EuMgAlO4 (R3m), element: Al by r2SCAN meta-GGA → Vzz(Al) -5.78 10²¹ V/m², ηQ(Al) 0.00, NQCC of ²⁷Al 20.50 MHz, ²⁷Al NQR frequency (±3/2 ↔ ±5/2) 6.15 MHz
hexagonal Sr3Al2C12 (P-6m2, no. 187), element: Al by r2SCAN+rVV10 → Vzz(Al) 2.02 10²¹ V/m², ηQ(Al) 0.00, NQCC of ²⁷Al 7.14 MHz, ²⁷Al NQR frequency (±3/2 ↔ ±5/2) 2.14 MHz